Calculations on CdSe2Te4Zn5 [P3m1] (at the lattice parameters of MgZn5Se2Te4) with GW (G0W0@r2SCAN) yield a computed band-gap energy of 1.44 eV.
With r2SCAN, we obtain for C6Ge3Sn [Imm2] a density ρ of 5.901 g/cm^3, a mean distance to the closest neighbouring atom of 1.845 Å, an a-axis lattice constant of 2.796 Å, a b of 2.831 Å, a c of 29.06 Å and a mean bond length between the C site and its 4 nearest neighbours of 1.746 Å.
With PBEsol+DMFT, we obtain for Al5PtCo2 [I4/mmm] a maximum dynamically screened moment of a d shell in the paramagnetic state of 0.180 μB, an instantaneous d-shell moment (maximum over sites) of 1.301 μB and a mass enhancement m*/m of 1.273.
With optB88-vdW, we obtain for Al2B3In2N7 [Imm2] (remark: doubtful: it includes the strain energy of another functional's geometry) a ΔEf of -0.79 eV per atom.